L12 NbRh3 was studied in r2SCAN+SOC, where its density of states within about 0.4 eV of the Fermi level equals 0.582 states/eV per atom.

Within LDA, a neutral Al vacancy (next to 6 Al and 6 Ga) in Ga2Al3 (R-3m) (65-atom cell) is found to have a density of states within about 0.4 eV of the Fermi level of 0.381 states/eV per atom.

Mo4ReS5Se5 (P1) was studied in r2SCAN+D3(BJ)-ATM, where its density of states within about 0.4 eV of the Fermi level equals 0.436 states/eV per atom, its spin polarisation near the Fermi level equals 7.91 % and its largest spin moment on one atom equals 0.416 μB.

A neutral missing Ni atom (v(Ni)) (next to 4 Ni and 8 Pt) in Fe2Pt5Ni5 (C2/m, monoclinic) (36-atom simulation cell) was studied in r²SCAN, where its density of states within about 0.4 eV of the Fermi level equals 0.809 states/eV per atom, its spin polarisation near the Fermi level equals -56.31 %, its net spin moment of the cell equals 36.42 μB and its largest spin moment on one atom equals 3.373 μB.

Within r2SCAN+D3(BJ), ordered PdSe0.25S1.75 (P3m1, trigonal) is found to have a density of states within about 0.4 eV of the Fermi level of 0.306 states/eV per atom and an energy of mixing from PdSe2 and PdS2 in the P-3m1 structure of 2.187 meV/atom.

Neutral Sn on the Au site (Sn(Au)) in CuAuSn (F-43m, cubic) (24-atom simulation cell) was studied in r²SCAN, where its density of states within about 0.4 eV of the Fermi level equals 0.350 states/eV per atom.

Ti5Mo (P-1, triclinic) was studied in HSE06, where its density of states within about 0.4 eV of the Fermi level equals 0.807 states/eV per atom.

Within rVV10, a neutral missing W atom (v(W)) (site 1 of 2) in TaW2SnS8 (P3m1, trigonal) (36-atom simulation cell) is found to have a density of states within about 0.4 eV of the Fermi level of 0.272 states/eV per atom.